DFT results

V_O near the a-La2O3/a-HfO2 interface (5.7 Å into the amorphous La2O3 from interface 1, at a site bonded to 4 La) was studied in HSE06 (remark: one site in one model), where its spin-only total magnetic moment of the supercell, charge state 0 equals 0.00 μ_B, its minimum lanthanum–lanthanum separation across the vacancy in the 0 charge state equals 3.67 Å and its largest local magnetic moment by Hirshfeld analysis, on La, charge state 0 equals -0.13 μ_B.
Within HSE06, an O vacancy with added N near the interface of amorphous SiO2 on amorphous InGaZnO4 (6.3 Å into the amorphous InGaZnO4 from interface 2) (remark: one site in one model) is found to have a spin-only total magnetic moment of the supercell, charge state +3 of 0.00 μ_B, a N–O bond length, the shortest bond of the N atom, in charge state +3 of 1.414 Å and an atomic charge of N in the intrinsic atomic orbital basis, charge state +3 of -0.25 e.
Within HSE06, O on C's site with added H near the interface of nitrided SiO2 on the polar faces of 4H-SiC (3.3 Å into the 4H-SiC from interface 1, the Si face, (0001), of 4H-SiC against nitrided SiO2) (remark: one site in one model) is found to have a spin-only total magnetic moment of the supercell, charge state -1 of 0.00 μ_B.
Within HSE06, V_Ga near the Al2SiO5/(0001)-oriented GaN interface (3.5 Å into the GaN from interface 1, the Ga face, (0001), of GaN against Al2SiO5, at a site bonded to 4 N) (remark: one site in one model) is found to have a spin-only total magnetic moment of the supercell, charge state -1 of 2 μ_B, a minimum nitrogen–nitrogen separation across the vacancy in the -1 charge state of 3.47 Å and a largest local magnetic moment by Hirshfeld analysis, on N, charge state -1 of 0.74 μ_B.
N on O's site near the interface of amorphous Al2O3 on amorphous InGaZnO4 (0.4 Å into the amorphous Al2O3 from interface 2, at a site bonded to 2 Al + 2 In) was studied in HSE06 (remark: one site in one model), where its spin-only total magnetic moment of the supercell, charge state +5 equals 0.00 μ_B, its N–O bond length, the shortest bond of the N atom, in charge state +5 equals 1.193 Å and its atomic charge of N in the intrinsic atomic orbital basis, charge state +5 equals 0.37 e.
a Si dangling bond (backed by three O) with added F near the interface of nitrided SiO2 on Si(110) (6.1 Å into the amorphous SiO2 from interface 1) was studied in HSE06 (remark: one site in one model), where its spin-only total magnetic moment of the supercell, charge state 0 equals 0.00 μ_B, its F–Si bond length, the shortest bond of the F atom, in charge state 0 equals 1.577 Å and its atomic charge of F in the intrinsic atomic orbital basis, charge state 0 equals -0.54 e.
an O vacancy decorated with 2 F atoms in the interfacial region of amorphous HfO2 on monolayer WS2 (1.1 Å into the amorphous HfO2 from interface 1) was studied in HSE06+D3(BJ) (remark: one site in one model), where its spin-only total magnetic moment of the supercell, charge state 0 equals 0.00 μ_B.
Within HSE06, magnesium atom replacing sulfur in a free-standing 2H-WS2 monolayer (remark: such sites, shapes and spins missed their lab check) is found to have an overall spin moment when the charge is +2 of 0.0 μ_B, a d(Mg–S) to the nearest neighbour at q = +2 of 2.57 Å, a Mg Bader charge, charge state +2 of 1.59 e, an overall spin moment when the charge is +1 of 1 μ_B, a d(Mg–S) to the nearest neighbour at q = +1 of 2.67 Å and a Mg Bader charge, charge state +1 of 1.56 e.
Within HSE06, V_Ge near the SiO2/Si0.75Ge0.25(110) interface with Si0.75Ge0.25 coherently strained to Si (2.9 Å into the Si0.75Ge0.25 from interface 1, at a site bonded to 1 Ge + 3 Si) (remark: one site in one model) is found to have a spin-only total magnetic moment of the supercell, charge state -2 of 0.00 μ_B and a minimum Si-Ge distance across the vacancy (q = -2) of 2.60 Å.
one B atom + pristine 1L-MoS2 (1H phase, no substrate) (where it lands) was studied in r2SCAN+rVV10 (remark: bonds of the sheet break open), where its net spin moment equals 1 μ_B.
an O vacancy with added S near the interface of amorphous HfO2 on amorphous In2O3 (6.5 Å into the amorphous In2O3 from interface 1) was studied in HSE06 (remark: one site in one model), where its spin-only total magnetic moment of the supercell, charge state 0 equals 0.00 μ_B, its S–In bond length, the shortest bond of the S atom, in charge state 0 equals 2.488 Å and its atomic charge of S in the intrinsic atomic orbital basis, charge state 0 equals -0.40 e.
Within HSE06, interstitial O near the interface of Al2O3 on cation-terminated In0.5Ga0.5As(001) (5.8 Å into the amorphous Al2O3 from interface 1, the upper cation-terminated (001) face of In0.5Ga0.5As against Al2O3, bonded to 2 Al + 1 O at charge 0, bonded to 3 Al at charge -2) (remark: one site in one model) is found to have a spin-only total magnetic moment of the supercell, charge state -2 of 0.00 μ_B, an O–Al bond length, the shortest bond of the O atom, in charge state -2 of 1.736 Å and an atomic charge of O in the intrinsic atomic orbital basis, charge state -2 of -0.91 e.
a near-interface Ge vacancy in Al2O3/Ge(001) (3.3 Å into the Ge from interface 1, the upper (001) face of Ge against Al2O3, at a site bonded to 4 Ge) was studied in HSE06 (remark: one site in one model; its rebonding leaves an atom further out short of a bond), where its spin-only total magnetic moment of the supercell, charge state 0 equals 0.00 μ_B and its minimum germanium–germanium separation across the vacancy in the 0 charge state equals 3.13 Å.
Within HSE06, O_i point defect near the interface of a-Al2O3 on a-In3GaZn2O8 (2.3 Å into the amorphous Al2O3 from interface 1, bonded to 2 O at charge +2, bonded to 1 Al + 1 In + 1 Zn at charge -2) (remark: one site in one model; its depth differs with its charge) is found to have a spin-only total magnetic moment of the supercell, charge state -1 of 1 μ_B, an O–Zn bond length, the shortest bond of the O atom, in charge state -1 of 1.992 Å, an atomic charge of O in the intrinsic atomic orbital basis, charge state -1 of -0.58 e and a largest local magnetic moment by Hirshfeld analysis, on O, charge state -1 of 0.86 μ_B.
missing O atom with H added, near the boundary of amorphous Al2O3 on amorphous SiO2 (1.2 Å into the amorphous Al2O3 from interface 2) was studied in HSE06 (remark: one site in one model), where its spin-only total magnetic moment of the supercell, charge state +1 equals 0.00 μ_B, its H–Si bond length, the shortest bond of the H atom, in charge state +1 equals 1.463 Å and its atomic charge of H in the intrinsic atomic orbital basis, charge state +1 equals -0.18 e.
C_i point defect near the interface of a-Al2O3 on a-InGaZn4O7 (3.5 Å into the amorphous InGaZn4O7 from interface 2, bonded to 3 O at charge +4, bonded to 1 In + 2 O at charge +2) was studied in HSE06 (remark: one site in one model), where its spin-only total magnetic moment of the supercell, charge state +3 equals 1 μ_B, its C–O bond length, the shortest bond of the C atom, in charge state +3 equals 1.312 Å, its atomic charge of C in the intrinsic atomic orbital basis, charge state +3 equals 0.35 e and its largest local magnetic moment by Hirshfeld analysis, on C, charge state +3 equals 0.33 μ_B.
one C atom + pristine 1L-WS2 (1H phase, no substrate) (where it lands) was studied in HSE06-D3(BJ) on r2SCAN+rVV10 geometries, where its net spin moment equals 2 μ_B and its theoretical band gap at Γ for a periodic sheet of 81 atoms equals 2.12 eV.
Within r2SCAN, tantalum interstitial in amorphous Si2N2O (charge +1, mean over cells' lowest sites) (remark: a learned potential made the glass; the guest binds to a flaw of the glass in some cells) is found to have a net magnetic moment (spin) of 0.7 μ_B.
Within HSE06, an H interstitial near where pseudomorphic In0.5Ga0.5P meets the (001) face of GaAs (5.3 Å into the In0.5Ga0.5P from interface 1, bonded to 1 P at charge +1, bonded to 1 Ga at charge -1) (remark: one site in one model) is found to have a spin-only total magnetic moment of the supercell, charge state 0 of 1 μ_B, a H–P bond length, the shortest bond of the H atom, in charge state 0 of 1.476 Å, an atomic charge of H in the intrinsic atomic orbital basis, charge state 0 of -0.03 e and a largest local magnetic moment by Hirshfeld analysis, on In, charge state 0 of 0.26 μ_B.
Within HSE06, a near-interface Si vacancy in Al2O3/Si(001) (4.6 Å into the Si from interface 1, the upper (001) face of Si against Al2O3, at a site bonded to 4 Si) (remark: one site in one model) is found to have a spin-only total magnetic moment of the supercell, charge state 0 of 0.00 μ_B and a minimum silicon–silicon separation across the vacancy in the 0 charge state of 2.69 Å.
In at the P site near the interface of pseudomorphic In0.5Ga0.5As on an InP(001) substrate (5.2 Å into the InP from interface 1, at a site bonded to 4 In) was studied in HSE06 (remark: one site in one model), where its spin-only total magnetic moment of the supercell, charge state 0 equals 2 μ_B, its minimum bond length at the In atom (In–In bond), charge state 0 equals 2.686 Å, its atomic charge of In in the intrinsic atomic orbital basis, charge state 0 equals -0.18 e and its largest local magnetic moment by Hirshfeld analysis, on In, charge state 0 equals 0.53 μ_B.
Within HSE06, an N dangling bond (backed by three Ga) with added F near the interface of SiO2 on the polar faces of Al0.25Ga0.75N (1.1 Å into the Al0.25Ga0.75N from interface 2, the N face, (000-1), of Al0.25Ga0.75N against SiO2) (remark: one site in one model; the passivant doesn't stay bonded at the defect; the defect moves or rebonds away from this site) is found to have a spin-only total magnetic moment of the supercell, charge state -1 of 1 μ_B, a F–Si bond length, the shortest bond of the F atom, in charge state -1 of 1.785 Å, an atomic charge of F in the intrinsic atomic orbital basis, charge state -1 of -0.52 e and a largest local magnetic moment by Hirshfeld analysis, on N, charge state -1 of 0.74 μ_B.
Within HSE06, H_i point defect near the interface of a-La2O3 on a-SiO2 (1.6 Å into the amorphous La2O3 from interface 2, bonded to 1 La + 1 O at charge +1, bonded to 4 La at charge -1) (remark: one site in one model) is found to have a spin-only total magnetic moment of the supercell, charge state +1 of 0.00 μ_B, a H–O bond length, the shortest bond of the H atom, in charge state +1 of 0.968 Å and an atomic charge of H in the intrinsic atomic orbital basis, charge state +1 of 0.36 e.
Within HSE06, Zr-site Al near the a-ZrO2/a-Al2O3 interface (0.7 Å into the amorphous ZrO2 from interface 1, at a site bonded to 7 O) (remark: one site in one model) is found to have a spin-only total magnetic moment of the supercell, charge state +1 of 0.00 μ_B, an Al–O bond length, the shortest bond of the Al atom, in charge state +1 of 1.776 Å and an atomic charge of Al in the intrinsic atomic orbital basis, charge state +1 of 1.25 e.
Within HSE06, an adatom of Mn on free-standing monolayer 2H-MoS2 (remark: may be a broken-symmetry spin state; such sites, shapes and spins missed their lab check) is found to have an overall spin moment when the charge is 0 of 5 μ_B.
Within HSE06, a vacancy on the P site near the interface of Al2O3 and In-terminated InP (001) (4.9 Å into the InP from interface 2, the lower cation-terminated (001) face of InP against Al2O3, at a site bonded to 4 In) (remark: one site in one model) is found to have a spin-only total magnetic moment of the supercell, charge state +3 of 0.00 μ_B and a minimum indium–indium separation across the vacancy in the +3 charge state of 5.10 Å.
Within HSE06, Fe on Ga's site with added H near the interface of Si3N4 on the polar faces of GaN (3.2 Å into the GaN from interface 1, the Ga face, (0001), of GaN against Si3N4) (remark: one site in one model; its depth differs with its charge) is found to have a spin-only total magnetic moment of the supercell, charge state -1 of 3 μ_B and a largest local magnetic moment by Hirshfeld analysis, on Fe, charge state -1 of 3.18 μ_B.
the oxygen vacancy (V_O) close to the interface of indium-terminated InP(001) with HfO2 (1.2 Å into the amorphous HfO2 from interface 1, the upper cation-terminated (001) face of InP against HfO2, at a site bonded to 2 Hf + 1 In) was studied in HSE06 (remark: one site in one model), where its spin-only total magnetic moment of the supercell, charge state +1 equals 1 μ_B, its minimum In-Hf distance across the vacancy (q = +1) equals 3.27 Å and its largest local magnetic moment by Hirshfeld analysis, on In, charge state +1 equals 0.44 μ_B.
Within HSE06, interstitial H near the Si(001)/Si3N4 interface (0.4 Å into the amorphous Si3N4 from interface 1, bonded to 1 N at charge +1, bonded to 1 Si at charge -1) (remark: one site in one model; its depth differs with its charge) is found to have a spin-only total magnetic moment of the supercell, charge state +1 of 0.00 μ_B, a H–N bond length, the shortest bond of the H atom, in charge state +1 of 1.021 Å and an atomic charge of H in the intrinsic atomic orbital basis, charge state +1 of 0.33 e.
the oxygen vacancy with added hydrogen near the interface between Si4O5N2 and (001) silicon (0.6 Å into the Si from interface 2) was studied in HSE06 (remark: one site in one model), where its spin-only total magnetic moment of the supercell, charge state +1 equals 0.00 μ_B, its H–Si bond length, the shortest bond of the H atom, in charge state +1 equals 1.609 Å and its atomic charge of H in the intrinsic atomic orbital basis, charge state +1 equals -0.13 e.
a C dangling bond (backed by three C) near the interface of SiO2 on diamond(111) (0.9 Å into the diamond from interface 2) was studied in HSE06 (remark: one site in one model), where its spin-only total magnetic moment of the supercell, charge state 0 equals 1 μ_B, its minimum bond length at the C atom (C–C bond), charge state 0 equals 1.493 Å, its atomic charge of C in the intrinsic atomic orbital basis, charge state 0 equals 0.00 e and its largest local magnetic moment by Hirshfeld analysis, on C, charge state 0 equals 0.61 μ_B.
one Se atom on free-standing monolayer h-BN with a vacancy cluster of one N and its three nearest neighbours (at the transition state for passing through) was studied in HSE06-D3(BJ) on r2SCAN+rVV10 geometries (remark: bonds of the sheet break open; the top is no saddle, but the path's highest minimum), where its net spin moment equals 0.00 μ_B, its magnitude of the largest atomic moment opposing the main one, in its PAW sphere equals 0.57 μ_B, its maximum local moment magnitude, PAW-sphere integrated equals 0.57 μ_B and its theoretical band gap at Γ for a periodic sheet of 68 atoms equals 1.49 eV.